{"compound": "aqueous half-reaction [SnCl3(OH)3]²⁻ + 2 H⁺ + 2 e⁻ ⇌ [SnCl3(OH)]²⁻ + 2 H2O", "method": "LC-ωPBE-D3(BJ)/SMD//B3LYP-D4 with no outer waters", "remark": "the same calculation in ωB97M-V/SMD missed its lab check; the method's mean absolute error on like measurements is 0.44 V", "standard electrode potential vs SHE [V]": 0.14}